DFT results

Formula  Case  Functional  Remark  Result
amorphous SiO2 with 4.1 OH per nm²  reaction O-H* + HfCp(NMe2)3 → O-Hf(C5H5)(NMe2)2* + HNMe2 (HfCp(NMe2)3 = (cyclopentadienyl)tris(dimethylamido)hafnium) at a full inhibitor layer of methanesulfonic acid (bound by MeSO3H + OH* → CH3SO3* + H2O; 3.4 per nm²), 1.45 nm² cell, gas at 10 Pa  transition-state theory on rev-vdW-DF2//r2SCAN+rVV10  not checked against measurements; from a constrained structure, not a true saddle; one patch of a glass that a learned potential made; the slab has a lower form; with estimated vibrations  log10 of the rate constant of the reaction from the adsorbed state in s⁻¹ (250 °C) -14.1
NH2/NH-terminated amorphous Si3N4 (4.3 NH2/nm², 4.3 NH/nm²)  reaction Ru(C6H6)(chd) → Ru(C6H6)* + chd (Ru(C6H6)(chd) = (benzene)(1,3-cyclohexadiene)ruthenium) at a full inhibitor layer of acetic acid (bound by AcOH + NH2* → C2H3O2* + NH3; 4.3 per nm²), 1.16 nm² supercell, gas pressure 10 Pa  transition-state theory on HSE06-D3(BJ)//r2SCAN+rVV10  not checked against measurements; from a constrained structure, not a true saddle; its edge-sharing tetrahedra may be unusually reactive; one patch of a glass that a learned potential made; the constraint may raise the top; the slab has a lower form; the true top may be higher; with estimated vibrations  log10 of the rate constant of the reaction from the adsorbed state in s⁻¹ (250 °C) -23.9
a-Al2O3 with a surface OH coverage of 7.2 per nm²  reaction [CHO2]* + MoO2Cl2 → Cl* + [CHO2]MoO2Cl* at a full inhibitor layer of HCOOH (bound by HCOOH + OH* → CHO2* + H2O; 4.5 per nm²), less one molecule per cell,, 1.11 nm² supercell, gas pressure 10 Pa  transition-state theory on rev-vdW-DF2//r2SCAN+rVV10  not checked against measurements; one patch of a glass that a learned potential made; other bonds change too; the slab has a lower form; with estimated vibrations  log10 of the rate constant of the reaction from the adsorbed state in s⁻¹ (400 °C) 5.8
bare Ru(0001)  reaction [C5H7N2]* + Ru(tmm)(CO)3 → [C5H7N2]Ru(tmm)(CO)2* + CO (Ru(tmm)(CO)3 = tricarbonyl(trimethylenemethane)ruthenium) at a full inhibitor layer of 1,3-dimethylimidazol-2-ylidene (bound by IMe → C5H7N2* + ½ H2; 3.8 per nm²), less one molecule per cell,, 1.57 nm² cell, gas at 10 Pa  transition-state theory on optB88-vdW//r2SCAN+rVV10  not checked against measurements; from a constrained structure, not a true saddle; the top may be a constrained point on the way into the layer; with estimated vibrations  log10 of the rate constant of the reaction from the adsorbed state in s⁻¹ (250 °C) -6.5
amorphous HfO2 with 6.7 OH per nm²  reaction Ru(tmm)(CO)3 → Ru(tmm)(CO)2* + CO (Ru(tmm)(CO)3 = tricarbonyl(trimethylenemethane)ruthenium) at a full inhibitor layer of trimethoxy(propyl)silane (bound by Si(nPr)(OMe)3 + H* → SiC5H13O2* + CH4O; 2.5 per nm²), less one molecule per cell,, 1.19 nm² cell, gas at 10 Pa  transition-state theory on ωB97M-V//r2SCAN+rVV10  not checked against measurements; one patch of a glass that a learned potential made; with estimated vibrations  log10 of the rate constant of the reaction from the adsorbed state in s⁻¹ (250 °C) -3.1